DFT results

crystal  space group  case  measured  method  remark  result
ScAlIn2O6  #146  -4.5% [0001] uniaxial strain, lateral dimensions fixed  -  PBEsol0  -  calculated E_gap 4.98 eV
spinel ZnRh2O4  -  -  -  DFT-PBE  without LO-TO splitting  highest phonon wavenumber at q = 0 (without LO–TO splitting) 575 cm⁻¹
NaReO4  I41/a  +1.2% biaxial strain in the (001) plane  -  WC  -  CBM effective mass 3.19 m₀
ordered MoS1.25Se0.75  #156  (0001) plane strained biaxially by -1%  -  DFT (LDA)  -  CBM effective mass 0.56 m₀
scheelite ThGeO4  -  -  -  DFT (LDA)  -  CBM effective mass 0.56 m₀
Al3PAs2  #156  (11-20) plane strained biaxially by +1%  -  DFT-PBEsol  -  hole effective mass m_h* harmonically averaged over directions 0.274 m₀
ZrNb2N3  P-62m  -  -  DFT-PBE  -  ρ_calc 7.928 g/cm³; average distance from each atom to its closest neighbor 2.218 Å; lattice constant a 5.270 Å; lattice constant c 5.558 Å; ⟨d⟩ from the Zr site to its 6 NNs 2.277 Å
Cs6AuCuO2  #187  (0001) plane strained biaxially by +0.5%  -  DFT-PBEsol  doubtful  average in-plane stress (tensile positive) 0.161 GPa
Sc2GeSiO7  Cm  -  -  mBJ  -  CBM effective mass 3.01 m₀
Ge2ZrSiO6  #123  keeping the Ge2ZrTiO6 lattice  -  DFT-PBEsol  -  CBM effective mass 0.24 m₀
cubic LaAlO3  Pm-3m  -  LaAlO3 (perovskite, R-3c): band gap 5.6 eV  DFT (LDA)  -  calculated minimum direct band gap 3.535 eV
Mg3Bi2S2Cl8  #12  -  -  r2SCAN+rVV10  -  CBM effective mass 0.98 m₀
TaNb2C3  #155  uniaxial [0001] strain of +3%  -  DFT-PBEsol  -  V/N 11.5 A^3/atom
ScTiBiAlO6  R3  -  -  DFT (LDA)  -  calculated E_gap 0.00 eV
ordered Sn0.5Ge0.5C7  #111  -  -  DFT-PBE  without LO-TO splitting  highest phonon wavenumber at q = 0 (without LO–TO splitting) 1181 cm⁻¹
MgHgZnS3  #156  (0001) plane strained biaxially by -1.6%  -  DFT-PBEsol  -  lattice strain perpendicular to the (0001) planes 1.322 %